Simulation summary

one-shot HSE06 on r2SCAN+rVV10 orbitals and geometries run on freestanding polar orthorhombic (Pmn2_1) HfO2 (011) slab with 5 cation layers, indexed on a 3.4 × 5.1 × 3.8 Å cell, with 1 × (F⁻ added on the positive face and O replaced by F on the negative face) per 43 Å² cell (remark: not checked against measurements; it may have no barrier to the lower form; only metastable; the k-mesh can miss a band edge) finished: electron affinity (from the bulk band edge, polarization's positive face) = 3.70 eV, electron affinity (from the bulk band edge, polarization's negative face) = 3.28 eV
r2SCAN+rVV10 run on Pca2_1 Hf0.5Zr0.5O2 (011) slab in vacuum (8 cation layers), polar axis c, Hf and Zr in alternate planes, with 1 × (NH2⁻ added on the positive face and H⁺ added on the negative face) per 37 Å² cell (remark: not checked against measurements; sensitive to the arrangement of H; the k-mesh can miss a band edge) finished: electron affinity (from the bulk band edge, polarization's positive face) = 2.51 eV, electron affinity (from the bulk band edge, polarization's negative face) = 1.58 eV
one-shot HSE06 on r2SCAN+rVV10 orbitals and geometries run on slab model of the monoclinic ZrO2 (111) surface (P21/c, free-standing, 5 cation layers), at +3% biaxial strain, bare (remark: not checked against measurements; the k-mesh can miss a band edge) finished: electron affinity (from the bulk band edge, mean of both faces) = 2.54 eV
one-shot HSE06 on r2SCAN+rVV10 orbitals and geometries run on suspended 4-cation-layer-thick TiO2 membrane cut parallel to the (101) plane of anatase (I41/amd), 2×1 cell, with 4 HF taken up on each face per 39 Å² cell (remark: not checked against measurements; some molecules are loosely bound and turn easily; sensitive to the arrangement of H; one-shot gaps come out too wide in this compound; the k-mesh can miss a band edge) finished: electron affinity (from the bulk band edge, face with the higher vacuum level) = 5.44 eV, electron affinity (from the bulk band edge, face with the lower vacuum level) = 4.98 eV
HSE06 on r2SCAN+rVV10 geometries run on free-standing (01-11) film of 6 cation layers cut from hexagonal (P-3m1) La2O3, indexed on a 3.9 × 3.9 × 6.1 Å cell, bare (remark: not checked against measurements; the k-mesh can miss a band edge) finished: electron affinity (from the bulk band edge, mean of both faces) = 0.49 eV